Calculated properties

Formula & Space group & Case & Functional & Remark & Result \\
\hline
Nb2WCN2 & P3m1 & - & PET-OMAD-S (machine-learned potential) & - & lowest optical phonon at the zone centre (negative if imaginary) 144.4 cm⁻¹ \\
LiPt intermetallic & P-6m2 & (11-20)-oriented surface, 5.5 Å film & PBE & doubtful & density of states within about 0.2 eV of the Fermi level 0.294 states/eV per atom \\
K2LaScNb4O12 & I4/mmm & - & r2SCAN & - & density of states within about 0.4 eV of the Fermi level 0.396 states/eV per atom \\
vanadium nickel silicide (VNiSi) & F-43m & (110)-oriented surface, 7.8 Å film & LDA & doubtful: it includes the strain energy of another functional's geometry & surface energy 2.31 J/m2 \\
In2GaTe3 & P-3m1 & - & optB88-vdW & - & formation energy -0.32 eV/atom \\
CaZn2AsBi & P3m1 & - & PET-OMat-S (machine-learned potential) & - & volume 24.8 Å³/atom \\
bcc Fe & Im-3m & (001)-oriented surface, 21.2 Å film & PBE & - & magnetic moment 2.35 μB/atom \\
As2 Se3 & - & Sb dopant on a Se site (Sb_{Se}) (site 3 of 3) in a sheet, 1 in 18 & vdW-DF2 & - & calculated widest gap near the Fermi level 0.831 eV; calculated gap between filled and empty levels 0.000 eV \\